Q: What does rVV10 give for C9H3Cl2NO2S (C2/c) (remark: doubtful)?
A: The hole conductivity effective mass (directional harmonic mean) is 5.611 m₀.

Q: What does TASK give for tetragonal CaTiO3 perovskite (remark: doubtful)?
A: The hole conductivity effective mass (directional harmonic mean) is 1.917 m₀.

Task: estimate the TASK result for Mg2MoO5 (Cmcm) (P = 5 GPa).
Answer: hole conductivity effective mass (directional harmonic mean) 1.691 m₀

Task: estimate the PBEsol result for Al4GeO4 (Cmc2_1) (remark: doubtful).
Answer: hole conductivity effective mass (directional harmonic mean) 3.918 m₀

Q: What does BLYP give for Ba2Ag2ZrSe4S (Cm) (remark: doubtful: the gap is so narrow that the bands may be inverted)?
A: The hole conductivity effective mass (directional harmonic mean) is 0.393 m₀.

Task: estimate the PBEsol result for Sc2YAlN4 (Cm) (remark: doubtful: the gap is so narrow that the bands may be inverted).
Answer: hole conductivity effective mass (directional harmonic mean) 0.472 m₀

Q: What does WC give for Al4InP2Sb3 (Imm2) (+1.5% axial strain along [001] at fixed cross-section)?
A: The hole conductivity effective mass (directional harmonic mean) is 0.180 m₀.

Task: estimate the TASK result for SnGe2O6 (P-31m) (remark: doubtful).
Answer: hole conductivity effective mass (directional harmonic mean) 2.691 m₀

Task: estimate the r²SCAN+D3(BJ) result for post-perovskite MgSiO3 (remark: doubtful).
Answer: hole conductivity effective mass (directional harmonic mean) 1.129 m₀

Q: What does HLE16 give for Ti2SnZrS8 (P3m1)?
A: The hole conductivity effective mass (directional harmonic mean) is 1.670 m₀.

Task: estimate the mBEEF result for C8H12S4 (P-1) (P = 1.5 GPa) (remark: doubtful).
Answer: hole conductivity effective mass (directional harmonic mean) 2.274 m₀

Task: estimate the PBEsol result for scheelite-type BaMoO4 (I41/a) (remark: doubtful).
Answer: hole conductivity effective mass (directional harmonic mean) 3.036 m₀

Task: estimate the LDA result for C16H12N2O8PtS4 (P-1) (remark: doubtful).
Answer: hole conductivity effective mass (directional harmonic mean) 8.842 m₀

Task: estimate the r²SCAN+rVV10 result for Sn2TeSe6 (C2/m).
Answer: hole conductivity effective mass (directional harmonic mean) 0.524 m₀

Task: estimate the r²SCAN+D3(BJ) result for C22H12S2 (P2_1) (P = 4 GPa).
Answer: hole conductivity effective mass (directional harmonic mean) 1.759 m₀

Task: estimate the LAK result for Al4BSb5 (I-4m2).
Answer: hole conductivity effective mass (directional harmonic mean) 0.183 m₀